Computed values

Formula, Space group, Case, Theory, Remark, Result
Sr2HfSnO6, Fm-3m, -, PBE, doubtful, reciprocal of the direction-averaged inverse hole effective mass 1.234 m₀
In2GaP3, Imm2, +0.75% uniaxial strain along [100], LDA, -, reciprocal of the direction-averaged inverse hole effective mass 0.151 m₀; strain energy E_s 0.393 meV atom⁻¹; uniaxial tensile stress (negative in compression) 0.767 GPa
cadmium diiodide, -, "2D form, both in-plane lattice constants changed by -1%", PW91, doubtful, reciprocal of the direction-averaged inverse hole effective mass 0.781 m₀
cubic lanthanum zinc titanate, Fm-3m, -, PBEsol, doubtful, reciprocal of the direction-averaged inverse hole effective mass 0.759 m₀
monoclinic H4MnO2Br2, C2/m, +3% uniaxial strain parallel to [010], r2SCAN+rVV10, not the ground state; doubtful, reciprocal of the direction-averaged inverse hole effective mass 1.648 m₀
orthorhombic ordered Hf0.5Ti0.5O2, Pnc2, (001) plane strained biaxially by +2.4%, PBEsol, -, reciprocal of the direction-averaged inverse hole effective mass 1.450 m₀; strain energy E_s 14.35 meV atom⁻¹; half-trace of the in-plane stress tensor (compression negative) 8.545 GPa
hexagonal ordered InSe0.5S0.5, P-6m2, -, GLLB-SC, -, reciprocal of the direction-averaged inverse hole effective mass 0.266 m₀
Ga2AlSbAs2, I-4m2, -, PBEsol+D3(BJ), -, reciprocal of the direction-averaged inverse hole effective mass 0.101 m₀